crystal, symmetry, case, method, remark, calculated largest energy gap near the Fermi level [eV], total spin magnetic moment of the cell [μ_B]
InBiC3N6, R3c, "Si_Bi center, substituted fraction x = 1/4", HSE03, doubtful, 1.175, 1